First-principles data

Formula; Symmetry; Case; Functional; Calculated band gap [eV]
Zr2PdSb3; P-4m2; -; SCAN; 0.00
Rb2InBiI6; R3; under 4 GPa pressure; DSH; 1.85